{"formula": "Ba₆IrCu", "sg": "#148", "xc": "r2SCAN", "DOS at EF with SOC [per eV per atom]": 0.79}